Calculated properties

1. tetragonal Y<sub>2</sub>IrO<sub>6</sub> (#136): DFT-r2SCAN gap slope with pressure -0.1 meV/GPa, calculated gap slope with log volume 0.03 eV, calculated least direct gap slope with log volume -0.12 eV, log moment slope with log volume 0.16, hydrostatic bulk modulus 169 GPa
2. SrAgAlF6 (P-31c): DFT-r2SCAN mean Bader charge (Ag) 0.81 e, mean Bader charge (Sr) 1.75 e, mean Bader charge (Al) 2.63 e, mean Bader charge (F) -0.87 e
3. cubic AcAg<sub>3</sub>Sc<sub>4</sub>O<sub>12</sub> (#204): DFT-r2SCAN volume 12.2 Å³/atom
4. rhombohedral K<sub>3</sub>Sc<sub>3</sub>HfSe<sub>8</sub> (#166): r²SCAN+rVV10 electrons per atom (filled shells, K 3p) 6.0, band centre from the valence band top (filled shells, K 3p) -13.68 eV, electrons per atom (filled shells, Sc 3d) 1.6, electrons per atom (filled shells, Hf 5d) 2.6, electrons per atom (filled shells, Se 4p) 4.9, band centre from the valence band top (filled shells, Se 4p) -2.14 eV
5. orthorhombic Mg<sub>3</sub>Au<sub>2</sub>Al (#71): DFT-r2SCAN (remark: metallic, and in good metals electrons carry most of the heat) bulk over shear modulus 2.54, longitudinal sound speed 3.98 km/s, transverse sound speed 2.02 km/s, mean sound speed 2.27 km/s, Debye temperature 252 K, minimum lattice thermal conductivity 0.62 W/(m K)
6. monoclinic CaRuAl<sub>11</sub> (#12): DFT-r2SCAN electrons per atom (filled shells, Ru 4d) 7.7, band centre from the Fermi level (filled shells, Ru 4d) -2.96 eV, electrons per atom (filled shells, Al 3p) 2.2, band centre from the Fermi level (filled shells, Al 3p) -4.28 eV
7. orthorhombic SrYAgTe<sub>2</sub>Se (#63): r²SCAN+rVV10 electron mass (along a) 0.36 m_e, electron mass (along b) 0.72 m_e, electron mass (along c) 1.0 m_e
8. tetragonal C<sub>8</sub>H<sub>24</sub>FeN<sub>2</sub>Se<sub>10</sub>Sn<sub>4</sub> (#82): r²SCAN+rVV10 nearest neighbours (H–C) 1.09 Å, nearest neighbours (N–C) 1.49 Å, nearest neighbours (Fe–Se) 2.42 Å, nearest neighbours (Sn–Se) 2.49 Å